First-principles data

ordered chalcopyrite zinc tin diphosphide, Gd replacing Zn, at the chemical potential limit most favorable to the defect | r2SCAN with HSE06 band edges | formation energy at the VBM for charge state +1 1.37 eV
t-lanthanum orthovanadate, vanadium antisite on the La site, at the chemical potential limit most favorable to the defect | r2SCAN with HSE06 band edges | formation energy at the VBM for charge state +1 -0.29 eV | formation energy at the VBM for charge state 0 2.41 eV | formation energy at the VBM for charge state -1 5.80 eV
ordered Ba1.5Sr0.5ZnWO6 (space group R3m), Nb replacing W, 3a position (0, 0, 0.38), optimal growth conditions for forming this defect | r2SCAN with HSE06 band edges (remark: further charges may be stable) | formation energy at the VBM for charge state -1 2.40 eV
BaGaF5 (space group P212121), Pr on Ba's site, in the growth that favours it most | r2SCAN with HSE06 band edges | formation energy at the VBM for charge state +1 -4.88 eV | formation energy at the VBM for charge state 0 2.89 eV | formation energy at the VBM for charge state -1 9.58 eV
GaAl4Sb5 (space group Imm2), interstitial Al, in the growth that favours it most | r2SCAN+rVV10 with HSE06 band edges (remark: further charges may be stable) | formation energy at the VBM for charge state +2 1.74 eV | formation energy at the VBM for charge state +1 0.86 eV | formation energy at the VBM for charge state 0 2.44 eV
periclase (magnesium monoxide), Cu replacing Mg, at the chemical potential limit most favorable to the defect | r2SCAN with HSE06 band edges | formation energy at the VBM for charge state +3 -1.10 eV | formation energy at the VBM for charge state +2 -1.48 eV | formation energy at the VBM for charge state +1 -1.39 eV | formation energy at the VBM for charge state 0 0.59 eV
AgMoO2(PO4) (space group P21/c), Cd on Ag's site, site 4e at 0.37 0.7 0.86, in the growth that favours it most | r2SCAN with HSE06 band edges (remark: further charges may be stable) | formation energy at the VBM for charge state 0 0.75 eV
YInO3 (space group P63cm), In on Y's site, site 4b at 1/3 2/3 0.04, in the growth that favours it most | r2SCAN with HSE06 band edges | formation energy at the VBM for charge state +2 -0.14 eV | formation energy at the VBM for charge state +1 -0.03 eV | formation energy at the VBM for charge state 0 0.58 eV
BaSr2MgSi2O8 (space group P-3m1), Co on Mg's site, in the growth that favours it most | r2SCAN with HSE06 band edges (remark: further charges may be stable) | formation energy at the VBM for charge state 0 0.28 eV
Mg3Al14O24 (space group Cm), native Al interstitial, at the chemical potential limit most favorable to the defect | r2SCAN with HSE06 band edges (remark: further charges may be stable) | formation energy at the VBM for charge state +1 -0.75 eV
Ca2PdO4 (space group Pbam), vanadium replacing Pd, at the chemical potentials of the host's decomposition phases | r2SCAN with HSE06 band edges (remark: further charges may be stable) | formation energy at the VBM for charge state +1 0.19 eV | formation energy at the VBM for charge state 0 1.59 eV
strontium metavanadate (space group C2/m), Cr replacing vanadium, at the chemical potential limit most favorable to the defect | r2SCAN with HSE06 band edges (remark: The perfect crystal gains by a distortion that a defect or a carrier set off in another calculation, so it is probably unstable at 0 K, and these numbers are for the undistorted form) | formation energy at the VBM for charge state +1 -0.53 eV | formation energy at the VBM for charge state 0 1.50 eV | formation energy at the VBM for charge state -1 4.38 eV
MgCdTe2 (space group Cm), interstitial Cd, in the growth that favours it most | r2SCAN+rVV10 with HSE06 band edges (remark: further charges may be stable) | formation energy at the VBM for charge state +2 -1.18 eV | formation energy at the VBM for charge state +1 0.47 eV | formation energy at the VBM for charge state 0 2.03 eV
Zr3O3N2 (space group Cmcm), C replacing O, Wyckoff 4c, x = 0, y = 0.75, z = 0.25, in the chemical potential limit that most favors the defect | r2SCAN with HSE06 band edges (remark: further charges may be stable) | formation energy at the VBM for charge state +2 0.04 eV
cubic barium metastannate, Sb replacing Sn, at the chemical potential limit most favorable to the defect | r2SCAN with HSE06 band edges (remark: further charges may be stable; Its formation energy is below zero at every Fermi level, so either the crystal takes up this defect in bulk, or a competing phase that would limit it isn't listed) | formation energy at the VBM for charge state 0 -0.31 eV
Sr2NbN3 (space group C2/c), native Nb interstitial, at the chemical potential limit most favorable to the defect | r2SCAN with HSE06 band edges | formation energy at the VBM for charge state -1 6.40 eV